PBE0-D3(BJ) run on gaseous WCl5(OH2) finished: dipole moment = 3.71 D, HOMO energy = -6.74 eV, calculated HOMO-LUMO gap = 2.38 eV, zero-point energy = 83.8 kJ/mol, standard entropy at 298 K = 474 J/(mol K), harmonic wavenumber of the strongest infrared band = 563 cm-1
ωB97M-V without VV10//ωB97X-D3(BJ) run on gaseous ZrMe3, name: trimethylzirconium finished: dipole moment = 0.95 D